Computed values

Within DFT (PBEsol), a 180° domain wall on the (010) plane of Pca2_1 ZrO<sub>2</sub> (with the tetragonal pattern reversed and the polar layers in register, which is locally Pbca) (remark: not checked against measurements) is found to have a domain-wall migration barrier for a one-step shift of the whole wall, with O staying in its cation tetrahedron of 457.5 mJ/m² and a polarization jump across the domain wall, O kept within its cation tetrahedron of 108.8 μC/cm2.